## CaLaPd₅Ga₂ (space group P4/mmm, no. 123)
DFT-r2SCAN results
atomic volume: 19 Å³/atom

## Sc₄HfCu₅ (space group P4/mmm, no. 123)
DFT-r2SCAN results
optical dielectric constant (real part, 633 nm): -2.5
imaginary dielectric function ε_2(633 nm): 8.5